Computed values

Compound, Symmetry, System, Theory, Remark, Workfunction [eV]
Co, -, "(111) thin film, about 8 Å thick, with Pt for the outermost Co", DFT (PBE), -, 5.27
CuO2Sn, No. 99, "isolated sheet, 3 layers", DFT (PBEsol), doubtful, 4.85